Simulation summary

[DFT-PBE] rock-salt yttrium antimonide(001) surface (Fm3̄m), 18.4 Å film: work function = 4.19 eV